At the LAK + Landauer transport level, the Σ27 (115)[1-10] symmetric tilt GB in fcc Cu containing Ru (dopant on Cu site, 1.0 dopant atoms/nm²) (remark: the same calculation in r2SCAN missed its lab check on pure metals' clean boundaries; may depend on the cell's size; may not be converged; the boundary changed form in its last relaxation) shows a change in specific resistance relative to the clean grain boundary of 0.146 fΩ m², an area-specific resistance of 0.270 fΩ m², a 1 − T̄ (T̄ = mean electron transmission probability) of 23.3 % and a ballistic Landauer conductance per unit area of 0.8633 ×10¹⁵ S/m².